DFT results

* bare (111) face of copper, full inhibitor layer of chlorotrimethylsilane (bound by SiMe3Cl → SiC3H9* + Cl*), A = 1.48 nm², θ = 2.0 molecules nm⁻²: optB88-vdW//r²SCAN+rVV10 (remark: r2SCAN+rVV10 missed its lab check on layers' densities and losses; this layer may not form) mean reaction energy per molecule -0.73 eV, reaction energy of putting back the most weakly held molecule -0.89 eV
* bare Mo(110), full inhibitor layer of acetone (bound by acetone → C3H5O* + ½ H2), 1.54 nm² cell, 4.6 molecules per nm²: RPBE//r²SCAN+rVV10 (remark: r2SCAN+rVV10 missed its lab check on layers' densities and losses) mean reaction energy per molecule -0.14 eV, reaction energy of putting back the most weakly held molecule 0.57 eV
* OH-terminated amorphous HfO2 (6.7 OH nm⁻²), full inhibitor layer of iodoethane (bound by EtI → C2H5* + I*), A = 1.19 nm², θ = 1.7 molecules nm⁻²: optB88-vdW//r²SCAN+rVV10 (remark: r2SCAN+rVV10 missed its lab check on layers' densities and losses; one patch of a glass that a learned potential made) mean reaction energy per molecule -1.22 eV, reaction energy of putting back the most weakly held molecule -1.18 eV
* amorphous Si3N4 with 4.3 NH2 and 4.3 NH per nm², full inhibitor layer of acetylacetone (enol) (bound by Hacac + NH2* → C5H7O2* + NH3), 1.16 nm² cell, 3.4 molecules per nm²: r²SCAN+rVV10 (remark: this method missed its lab check on layers' densities and losses; one patch of a glass that a learned potential made; the slab has a lower form; this layer may not form) mean reaction energy per molecule -0.29 eV, reaction energy of putting back the most weakly held molecule -0.12 eV
* bare W(110), full inhibitor layer of acetylacetone (enol) (bound by Hacac → C5H7O2* + ½ H2), 1.48 nm² cell, 2.7 molecules per nm²: optB88-vdW//r²SCAN+rVV10 (remark: r2SCAN+rVV10 missed its lab check on layers' densities and losses; this form may be reached only by further steps) mean reaction energy per molecule -2.90 eV, reaction energy of putting back the most weakly held molecule -2.58 eV
* OH-terminated amorphous Al2O3 (7.2 OH nm⁻²), full inhibitor layer of butanoic acid (bound by nPrCOOH + OH* → C4H7O2* + H2O), A = 1.11 nm², θ = 4.5 molecules nm⁻²: ωB97M-V//r²SCAN+rVV10 (remark: r2SCAN+rVV10 missed its lab check on layers' densities and losses; one patch of a glass that a learned potential made; the slab has a lower form) mean reaction energy per molecule -0.64 eV, reaction energy of putting back the most weakly held molecule -0.71 eV
* bare (0001) face of ruthenium, full inhibitor layer of butylphosphonic acid (bound by BuPO3H2 → PC4H10O3* + ½ H2), A = 1.57 nm², θ = 5.7 molecules nm⁻²: rev-vdW-DF2//r²SCAN+rVV10 (remark: r2SCAN+rVV10 missed its lab check on layers' densities and losses) mean reaction energy per molecule -1.92 eV, reaction energy of putting back the most weakly held molecule -2.39 eV
* bare (100) face of TiN, full inhibitor layer of diethyl disulfide (bound by Et2S2 → 2 C2H5S*), A = 1.78 nm², θ = 2.8 molecules nm⁻²: RPBE//r²SCAN+rVV10 (remark: r2SCAN+rVV10 missed its lab check on layers' densities and losses; its electronic state is in doubt) mean reaction energy per molecule -0.67 eV, reaction energy of putting back the most weakly held molecule 0.04 eV
* OH-terminated amorphous SiO2 (4.1 OH nm⁻²), full inhibitor layer of CF3COOH (bound by CF3COOH + OH* → C2O2F3* + H2O), A = 1.45 nm², θ = 3.4 molecules nm⁻²: ωB97M-V//r²SCAN+rVV10 (remark: r2SCAN+rVV10 missed its lab check on layers' densities and losses; one patch of a glass that a learned potential made; the slab has a lower form) mean reaction energy per molecule 0.07 eV, reaction energy of putting back the most weakly held molecule 0.21 eV
* bare (111) face of platinum, full inhibitor layer of (dimethylamino)trimethylsilane (bound by SiMe3(NMe2) → SiC5H14N* + ½ H2), A = 1.67 nm², θ = 1.8 molecules nm⁻²: optB88-vdW//r²SCAN+rVV10 (remark: r2SCAN+rVV10 missed its lab check on layers' densities and losses) mean reaction energy per molecule -1.13 eV, reaction energy of putting back the most weakly held molecule -1.02 eV
* OH-terminated amorphous Ta2O5 (4.7 OH nm⁻²), full inhibitor layer of acetylacetone (enol) (bound by Hacac + OH* → C5H7O2* + H2O), A = 1.27 nm², θ = 3.1 molecules nm⁻²: optB88-vdW//r²SCAN+rVV10 (remark: r2SCAN+rVV10 missed its lab check on layers' densities and losses; one patch of a glass that a learned potential made; the slab has a lower form) mean reaction energy per molecule -0.53 eV, reaction energy of putting back the most weakly held molecule -0.18 eV
* bare C54-TiSi2(001), full inhibitor layer of acetic acid (bound by AcOH → C2H3O2* + H*), 1.57 nm² cell, 3.2 molecules per nm²: RPBE//r²SCAN+rVV10 (remark: r2SCAN+rVV10 missed its lab check on layers' densities and losses; the slab has a lower form) mean reaction energy per molecule -0.88 eV, reaction energy of putting back the most weakly held molecule -0.83 eV
* amorphous WO3 with 4.1 × 10¹⁴ OH/cm² (model of W native oxide), full inhibitor layer of trimethoxy(propyl)silane (bound by Si(nPr)(OMe)3 + H* → SiC5H13O2* + CH4O), A = 1.46 nm², θ = 2.0 molecules nm⁻²: HSE06-D3(BJ)//r²SCAN+rVV10 (remark: r2SCAN+rVV10 missed its lab check on layers' densities and losses; one patch of a glass that a learned potential made) mean reaction energy per molecule -0.81 eV, reaction energy of putting back the most weakly held molecule -0.68 eV
* H/Si0.5Ge0.5(100)-(2×1) (two H per dimer, one on each atom), full inhibitor layer of (dimethylamino)trimethylsilane (bound by SiMe3(NMe2) + H* → SiC3H9* + C2H7N), A = 1.22 nm², θ = 2.4 molecules nm⁻²: r²SCAN+rVV10 (remark: this method missed its lab check on layers' densities and losses; this layer may not form) mean reaction energy per molecule 0.03 eV, reaction energy of putting back the most weakly held molecule 0.21 eV
* Cu2O(100) with 5.6 bridging OH per nm² (a model of copper's native oxide), full inhibitor layer of butylphosphonic acid (bound by BuPO3H2 + OH* → PC4H10O3* + H2O), 1.43 nm² cell, 5.6 molecules per nm²: r²SCAN+rVV10 (remark: this method missed its lab check on layers' densities and losses) mean reaction energy per molecule -1.19 eV, reaction energy of putting back the most weakly held molecule -1.31 eV
* Ge(100)-(2×1), with one H on each dimer atom, full inhibitor layer of (dimethylamino)trimethylsilane (bound by SiMe3(NMe2) + H* → SiC3H9* + C2H7N), 1.28 nm² cell, 3.1 molecules per nm²: optB88-vdW//r²SCAN+rVV10 (remark: r2SCAN+rVV10 missed its lab check on layers' densities and losses; the full layer is unfavourable at 200 °C and 100 Pa; this layer may not form) mean reaction energy per molecule -0.02 eV, reaction energy of putting back the most weakly held molecule 0.28 eV